DFT results

With DFT (PBEsol), we obtain for a substitutional Bi impurity at the W site (next to 2 Ta and 6 W) in Ta2W3Mo in Cmm2, no. 35 (8.33% Bi) an a of 3.205 Å, a b of 4.550 Å, a cell parameter along the c axis of 13.59 Å, an average distance from the dopant site to its 8 nearest neighbors of 2.830 Å and a lattice volume change on a per-atom basis of 1.830 %.

With PET-MAD-S 1.6 (machine-learned potential), we obtain for Pt2Bi3Sb in R-3 a bulk modulus B of 94 GPa.

Calculations on a (010)-oriented surface of Bi2Sb2SeTe5 in Cm, no. 8 (8.6 Å film) with r2SCAN meta-GGA yield a calculated energy band gap of 0.81 eV.

Calculations on a (110)-oriented surface of B1 CdS (9.5 Å film) with DFT (PBE) (remark: doubtful: it includes the strain energy of another functional's geometry) yield a surface energy γ of 0.59 J m⁻².

With MS2, we obtain for a neutral Ti vacancy (next to 6 N) in Ti5CN4 in C2/m (30-atom cell) a density of electronic states g(E) within roughly 0.4 eV on either side of the Fermi level of 0.294 states/eV per atom.

Calculations on an ultrathin sheet of rhombohedral GeSe (2 layers) with rev-vdW-DF2 yield a mean NN distance of 2.566 Å, a geometric thickness (center to center of the outermost atoms) of 5.918 Å and an average interlayer distance d of 4.477 Å.

With r²SCAN+rVV10, we obtain for the (100) surface of HgTe in I-4m2 (14.7 Å film) a work function φ of 4.59 eV. As measured, HgTe (F-43m) has a work function of 5.9 eV.

With DFT-LDA, we obtain for the (110) surface of beta-ZrSi in Cmcm (14.0 Å film) (remark: doubtful: it includes the strain energy of another functional's geometry) a surface energy γ of 2.75 J m⁻².

Calculations on Cl substituting for S (next to 1 Cd, 2 Mg and 1 Zn) in MgCd2ZnS4 in Pm (under -1.2% of biaxial strain in the (001) plane ({10-10} on the underlying hexagonal axes), 12.5% Cl) with DFT (PBEsol) yield an a of 6.464 Å, a b of 3.950 Å, a cell parameter along the c axis of 7.315 Å, an average distance from the dopant site to its 4 nearest neighbors of 2.887 Å and a lattice volume change on a per-atom basis of 3.821 %.

Calculations on a (100)-oriented surface of InAg3 in I4/mmm, no. 139 (6.3 Å film) with DFT (PBE) (remark: doubtful: the k-mesh, or the interpolation on it, may be too coarse) yield a density of electronic states g(E) within roughly 0.2 eV on either side of the Fermi level of 0.269 states/eV per atom.

Calculations on ScVAlAs in Pmn2_1, no. 31 with MACE-MPA-0 (machine-learned potential) yield an enthalpy of formation of -0.45 eV per atom.

With DFT (PBEsol), we obtain for the (110) surface of Ti2CuAl in Pmmm (9.2 Å film) a surface energy γ of 1.91 J m⁻².

Calculations on Pb3S2Se in Immm, no. 71 with DFT-LDA (remark: doubtful: the gap is so narrow that the bands may be inverted) yield a me* of 0.11 m_e.

Calculations on a slab model of the (110) surface of FeRh (about 10 Å thick) with DFT (PBEsol) yield a total magnetic moment per atom of 2.10 μB per atom.

With HSE06@PBE, we obtain for SnSi3Ge2N8 in Pm, no. 6 a calculated energy band gap of 3.99 eV.

Calculations on Mn3Ir in P6_3/mmc, no. 194 with PET-OMAD-S (machine-learned potential) yield a cell volume per atom of 11.2 Å3/atom.

Calculations on a (100)-oriented surface of WMoSi4 in C2/m, no. 12 (3.9 Å film) with DFT (PBEsol) yield a mean NN distance of 2.495 Å, a film thickness t from the outermost nuclear positions of 2.455 Å and a minimum interatomic distance of 2.456 Å.

With DFT (PBEsol), we obtain for cubic CaTiO3 an a of 3.844 Å, a theoretical density of 3.973 g/cm^3, a mean NN distance of 2.081 Å and an average nearest-neighbor distance around Ca (CN = 12) of 2.718 Å. Experimentally, it has a = 3.897 Å (cubic perovskite, high-temperature phase, above 1634 K). Experimentally, CaTiO3 (perovskite, optically isometric) has a density of 4.05 g/cm³ (stabilised by a few per cent calcium aluminate in solid solution).

With PET-OMat-S (machine-learned potential), we obtain for a (001)-oriented surface of rock-salt InTe (12.6 Å film) a surface energy γ of 0.14 J m⁻².

Calculations on Y3SbP2 in Immm, no. 71 with DFT (PBEsol) yield an average nearest-neighbor distance around P (CN = 6) of 2.849 Å.

With PW91, we obtain for InAlO3 in Cm, no. 8 an enthalpy of formation of -2.17 eV per atom.

Calculations on a (010)-oriented surface of MgCdZn2O4 in Amm2, no. 38 (8.0 Å film) with PBE+D3(BJ) (remark: doubtful: it includes the strain energy of another functional's geometry) yield a surface energy γ of 2.49 J m⁻².

Calculations on Ti2ZnSi in Pmmm with DFT (PBEsol) yield a cell volume per atom of 14.4 Å3/atom.

With vdW-DF-C09, we obtain for a slab model of the (110) surface of Sc2BC2 (about 9 Å thick, with Li for the outermost Sc) a density of electronic states g(E) within roughly 0.2 eV on either side of the Fermi level of 0.366 states/eV per atom.

With MACE-MPA-0 (machine-learned potential), we obtain for ZnSiO3 in C2/m, no. 12 an enthalpy of formation of -2.20 eV per atom. As measured, ZnSiO3 (phase not stated) has a formation enthalpy of -1260 kJ/mol (298 K).

With DFT (PBEsol), we obtain for the neutral N self-interstitial in anti-rutile Ti2N (24-atom cell) a density of electronic states g(E) within roughly 0.4 eV on either side of the Fermi level of 0.478 states/eV per atom.

Calculations on the (001) surface of rock-salt AgCl in Fm-3m (16.8 Å film) with DFT (PBEsol) yield an E_vac − E_CBM of 4.73 eV. Measurements on AgCl (Fm-3m) find an electron affinity of 3 eV.

With DFT (PBEsol), we obtain for the (110) surface of rock-salt ScS in Fm-3m (3.6 Å film) a density of electronic states g(E) within roughly 0.2 eV on either side of the Fermi level of 1.012 states/eV per atom.

Calculations on AgCu3Ni2Sn2 in Pm, no. 6 with DFT (PBEsol) yield an a of 5.354 Å, a b of 4.322 Å and a cell parameter along the c axis of 5.466 Å.

Calculations on the (010) surface of Sb2SeTe2 in Cm (8.4 Å film) with DFT (PBE) yield an E_vac − E_CBM of 4.02 eV.

Calculations on a (110)-oriented surface of cubic BAs in F-43m, no. 216 (20.4 Å film) with DFT (PBE) yield a mean NN distance of 2.065 Å, a film thickness t from the outermost nuclear positions of 19.04 Å and a minimum interatomic distance of 2.008 Å.

With HSE06@PBE, we obtain for a (001)-oriented surface of scheelite-type CaSeO4 (5.8 Å film) a calculated smallest valence-to-conduction band gap at the same k-point of 5.660 eV.